Calculated properties

Sr on Hf's site next to interstitial Li in monoclinic HfO2 [P21/c] (net spin 0 μB at charge +1 and 1 μB at charge 0) was studied in DD-r2SCAN (remark: one charge is never the lowest (negative U); from an extrapolated curve; such values missed their lab check), where its relaxation energy (charge +1, from the geometry of charge 0) equals 2.75 eV. Al on Si's site next to Ge on Si's site in α-quartz SiO2 [P3221] (net spin 2 μB at charge +1 and 1 μB at charge 0, in a metastable form at charge +1) was studied in r²SCAN (remark: the pair isn't bound at some charges; one charge would lose its carrier to a band; depends on the cell's size; from an extrapolated curve; such values missed their lab check), where its relaxation energy (charge +1, from the geometry of charge 0) equals 0.37 eV and its Huang Rhys factor (charge +1, from the geometry of charge 0) equals 4.3.